We ran r2SCAN meta-GGA on H bound to the Ti vacancy in TiSi (Pnma) (H with 3 Ti and 4 Si neighbors) and found that its shortest H-Ti distance is 1.95 Å, its shortest H-Si distance is 2.37 Å and its distance of H from the nearest ideal Ti site (a vacated one) is 1.96 Å.